C4S6 (P2_1/c, No. 14) / GW (G0W0@HSE06) / calculated smallest direct gap 3.184 eV
Hf4N4AtBr3 (Fmm2, No. 42) / optB88-vdW (remark: doubtful: it includes the strain energy of another functional's geometry) / energy of formation -1.95 eV per atom
Zn3Ag (P-6m2, No. 187), on the lattice of Au3Ag / r²SCAN+rVV10 (remark: doubtful) / density of states within about 0.2 eV of the Fermi level 0.324 states/eV per atom / mean Fermi velocity 9.660 10⁵ m/s
Ca2ZnO2I2 (C2/m, No. 12) / r2SCAN / energy of formation -2.23 eV per atom